Calculated properties

Sc4In2O (space group #139), (001)-oriented surface, d_slab = 7.5 Å | DFT (r2SCAN) | γ_surf: 0.78 J/m²
VCr3Mo2Ge2 (space group C2) | hybrid DFT (HSE06) | calculated VBM–CBM gap: 0.00 eV
AcOCl (space group P4/nmm), (100) surface, 6.3 Å film | MACE-MPA-0 (machine-learned potential) | γ_surf: 0.71 J/m²
RhIn4 (space group P2/m), neutral In-on-Rh antisite, 30-atom cell, In-rich | r²SCAN+SOC (remark: doubtful: it includes the strain energy of another functional's geometry) | formation enthalpy: 0.50 eV
RbTl2F7 (space group #65), (100)-oriented surface, d_slab = 6.9 Å | DFT (r2SCAN) | electron affinity (EA): 6.04 eV
Hf2TiGeO8 (space group #10), neutral oxygen vacancy defect (next to 1 Ge and 2 Hf), cell size N_atoms = 24 | hybrid DFT (HSE06) | calculated largest gap near E_F: 2.228 eV | calculated HOMO-LUMO gap: 2.228 eV
KIrS2 (space group #164) | MS-PBEl | m_h* (harmonic average over directions): 0.952 m_0
Ca2VO4 (space group #55) | PET-OMat-S (machine-learned potential) | V/N: 12.3 Å³ per atom